Simulation summary

ωB97M-V//r²SCAN+rVV10 gives the reaction Al* + 3 F* + 3 SiCl4(g) → AlCl3(g) + 3 SiFCl3(g) at the added Al atom (originally bonded to 5 F) on α-AlF3(01-12) with a single AlF3 ad-unit (in-plane supercell area: 1.92 nm2) (remark: r2SCAN+rVV10 missed its lab check on which materials etch) an overall reaction energy per atom removed of 2.41 eV.

rev-vdW-DF2//r²SCAN+rVV10 predicts that the reaction Sc* + 3 F* + 3 CH4(g) → Sc vacancy + Sc(CH3)3(g) + 3 HF(g) at a top Sc atom (originally bonded to 5 F) on (100) ScF3 at the fivefold site (in-plane supercell area: 1.62 nm2) (remark: r2SCAN+rVV10 missed its lab check on which materials etch; the vacancy's form may be peculiar to r2SCAN+rVV10) has an overall reaction energy per atom removed of 13.05 eV.

r²SCAN+rVV10 predicts that the reaction In* + 3 F* + HCl(g) → In vacancy + InF2Cl(g) + HF(g) at a top In atom (originally bonded to 3 O and 3 F) on fluorinated (111)-oriented slab of bixbyite In2O3 with 3.4 × 10¹⁴ fluorine atoms per cm² (in-plane supercell area: 1.78 nm2) (remark: this method missed its lab check on which materials etch) has an overall reaction energy per atom removed of 6.00 eV.

RPBE//r²SCAN+rVV10 gives the reaction Li* + F* + 2 CO(g) → Li vacancy + LiF(CO)2(g) at a top Li atom (originally bonded to 5 F) on LiF(100) (1.18 nm² cell) (remark: not checked against measurements) an overall reaction energy per atom removed of 2.69 eV.

RPBE//r²SCAN+rVV10 gives the reaction Zr* + 4 F* + pyridine(g) → Zr vacancy + ZrF4(py)(g) (py = pyridine) at a top Zr atom (originally bonded to 6 F) on β-ZrF4 (100) surface (in-plane supercell area: 1.54 nm2) (remark: not checked against measurements) an overall reaction energy per atom removed of 0.01 eV.

ωB97M-V//r²SCAN+rVV10 gives the reaction Al* + 3 F* + 3 SiCl4(g) → Al vacancy + AlCl3(g) + 3 SiFCl3(g) at a top Al atom (originally bonded to 2 O and 2 F) on amorphous Al2O3 with 7.2 F per nm² (1.11 nm² cell) (remark: r2SCAN+rVV10 missed its lab check on which materials etch; one patch of a glass that a learned potential made; the surface is metastable, as it has a lower form) an overall reaction energy per atom removed of 2.25 eV.

HSE06-D3(BJ)//r²SCAN+rVV10 gives the etch reaction InF3(s) + 3 CH3OH(g) → In(OCH3)3(g) + 3 HF(g) of solid InF3 (R-3c) (remark: only r2SCAN+rVV10 has a lab check's verdict) an overall reaction energy per atom removed of 4.33 eV.

rev-vdW-DF2//r²SCAN+rVV10 predicts that the etch reaction ZrF4(s) + 2 HCOOH(g) → ZrF2(HCOO)2(g) + 2 HF(g) of bulk ZrF4 (C2/c) (remark: only r2SCAN+rVV10 has a lab check's verdict) has an overall reaction energy per atom removed of 2.42 eV.

rev-vdW-DF2//r²SCAN+rVV10 gives the reaction Hf* + 4 F* + SiBr4(g) → Hf vacancy + HfF3Br(g) + SiFBr3(g) at a top Hf atom (originally bonded to already come out onto the surface, 6.3 Å from its site, and has 6 F) on fluorine-terminated m-HfO2(-111) with a F surface density of 18.3 nm⁻² (on a reconstructed surface, cell area 1.31 nm²) (remark: r2SCAN+rVV10 missed its lab check on which materials etch; the surface has many rebuilt forms, and lower ones may exist; the surface is metastable, as it has a lower form) an overall reaction energy per atom removed of 1.98 eV.

HSE06-D3(BJ)//r²SCAN+rVV10 predicts that the reaction Zr* + 4 F* + 2 HCOOH(g) → Zr vacancy + ZrF2(HCOO)2(g) + 2 HF(g) at a top Zr atom (originally bonded to already come out onto the surface, 6.4 Å from its site, and has 6 F) on fluorinated monoclinic ZrO2(-111), with 18.0 F per nm² (in a rebuilt form of the surface, 1.33 nm² cell) (remark: r2SCAN+rVV10 missed its lab check on which materials etch; the surface has many rebuilt forms, and lower ones may exist; the surface is metastable, as it has a lower form) has an overall reaction energy per atom removed of 2.89 eV.

r²SCAN+rVV10 predicts that the reaction Ga* + 3 F* + DME(g) → Ga vacancy + GaF3(DME)(g) (DME = 1,2-dimethoxyethane) at a top Ga atom (originally bonded to 3 F and 2 O) on fluorinated β-Ga2O3(010), with 11.6 F per nm² (1.37 nm² cell) (remark: not checked against measurements; the surface is metastable, as it has a lower form) has an overall reaction energy per atom removed of 3.37 eV.

HSE06-D3(BJ)//r²SCAN+rVV10 predicts that the etch reaction GaF3(s) + 3 HI(g) → GaI3(g) + 3 HF(g) of solid GaF3 (R-3c) (remark: only r2SCAN+rVV10 has a lab check's verdict) has an overall reaction energy per atom removed of 0.48 eV.

rev-vdW-DF2//r²SCAN+rVV10 predicts that the etch reaction NiO(s) + 2 H(Me2amd)(g) → Ni(Me2amd)2(g) + H2O(g) (Me2amd = N,N'-dimethylacetamidinate) of solid NiO (Fm-3m) (remark: only r2SCAN+rVV10 has a lab check's verdict) has an overall reaction energy per atom removed of 0.43 eV.

ωB97M-V//r²SCAN+rVV10 predicts that the etch reaction CaF2(s) + NH3(g) → CaF2(NH3)(g) of bulk CaF2 (Fm-3m) (remark: only r2SCAN+rVV10 has a lab check's verdict) has an overall reaction energy per atom removed of 3.63 eV.

ωB97M-V//r²SCAN+rVV10 gives the reaction Mg* + 2 HCl(g) + 2 PMe3(g) → Mg vacancy holding 2 H + MgCl2(PMe3)2(g) at a top Mg atom (originally bonded to 5 O) on bare MgO(100) (1.41 nm² cell) (remark: not checked against measurements) an overall reaction energy per atom removed of -0.94 eV.

HSE06-D3(BJ)//r²SCAN+rVV10 gives the reaction Ti* + 4 CH3OH(g) → Ti vacancy holding 4 H + Ti(OCH3)4(g) at a top Ti atom (originally bonded to 5 O) on bare rutile-phase TiO2(110) slab (in-plane supercell area: 1.15 nm2) (remark: r2SCAN+rVV10 missed its lab check on which materials etch; sensitive to the slab's thickness) an overall reaction energy per atom removed of -0.62 eV.

rev-vdW-DF2//r²SCAN+rVV10 predicts that the reaction Ni* + 2 Cl* + 2 Hhfac(g) → Ni vacancy + Ni(hfac)2(g) + 2 HCl(g) at a top Ni atom (originally bonded to 5 Cl) on (10-14) surface of NiCl2 (in-plane supercell area: 1.44 nm2) (remark: r2SCAN+rVV10 missed its lab check on which materials etch; a structure isn't fully relaxed; another spin state is close in energy) has an overall reaction energy per atom removed of 1.68 eV.

r²SCAN+rVV10 gives the reaction Rh* + 2 HCl(g) + 3 CO(g) → RhCl2(CO)3(g) + H2(g) at the added Rh atom (originally bonded to 3 Rh) on Rh(111) with a single adatom (in-plane supercell area: 1.55 nm2) (remark: not checked against measurements; r2SCAN+rVV10's magnetism here may be an artefact) an overall reaction energy per atom removed of -2.78 eV.

r²SCAN+rVV10 gives the etch reaction HfF4(s) + CO(g) → HfF4(CO)(g) of bulk HfF4 (C2/c) an overall reaction energy per atom removed of 2.36 eV.

RPBE//r²SCAN+rVV10 gives the reaction Zn* + 2 F* + SiBr4(g) → Zn vacancy + ZnFBr(g) + SiFBr3(g) at a top Zn atom (originally bonded to 5 F) on (110) surface of ZnF2 (in-plane supercell area: 1.65 nm2) (remark: r2SCAN+rVV10 missed its lab check on which materials etch) an overall reaction energy per atom removed of 0.57 eV.

RPBE//r²SCAN+rVV10 gives the reaction Sn* + 4 F* + CH3OH(g) → Sn vacancy + SnF3(OCH3)(g) + HF(g) at a top Sn atom (originally bonded to 6 F) on (001) surface of SnF4 (in-plane supercell area: 1.65 nm2) (remark: r2SCAN+rVV10 missed its lab check on which materials etch) an overall reaction energy per atom removed of 1.72 eV.

ωB97M-V//r²SCAN+rVV10 predicts that the reaction La* + 3 F* + 2 SiCl4(g) → La vacancy + LaFCl2(g) + 2 SiFCl3(g) at a top La atom (originally bonded to 9 F) on (0001) surface of LaF3 (in-plane supercell area: 1.33 nm2) (remark: r2SCAN+rVV10 missed its lab check on which materials etch) has an overall reaction energy per atom removed of 5.50 eV.

r²SCAN+rVV10 predicts that the reaction Co* + 2 PF3(g) → Co(PF3)2(g) at the added Co atom (originally bonded to 3 Co) on Co(0001) with an adatom (1.31 nm² cell) (remark: not checked against measurements) has an overall reaction energy per atom removed of 1.09 eV.